Q: What does HSE06 give for a regular Si-Si bond with added 2 H near the interface of SiO$_{2}$ on Si$_{0.5}$Ge$_{0.5}$(001) strained to Si (Si$_{0.5}$Ge$_{0.5}$ side of interface 1, d = 1.6 Å) (remark: one site in one model; shallow levels aren't counted; includes a wider rearrangement of the stack; its depth differs with its charge)?
A: The stable charge across the gap of Si0.5Ge0.5 is 0.00 e.